DFT results

At the r²SCAN on r²SCAN+rVV10 geometries level, a surface Al atom (bonded to F and 3 N; 1.8 Å below the adsorbate-free surface's top heavy atom; Al-F 1.66 Å, Al-N 1.87 to 1.90 Å; one of 2 alike) beside intact adsorbed AlCl3 on AlN(0001) surface with three F atoms per four surface Al atoms (coverage 1.00 per nm²) (remark: the slab has an unscreened polarization field; partly dissociated, with a bond stretched by over 18%; at best metastable, as a reacted form is lower; a bond of the surface opens) shows an atoms-in-molecules (AIM) charge on Al in the ground state of 2.43 e, a Bader charge of Al with the core hole (hole charge included) of 2.80 e and a full span of initial-state Al 2p3/2 XPS shifts within the set of like atoms (highest − lowest) of 0.19 eV.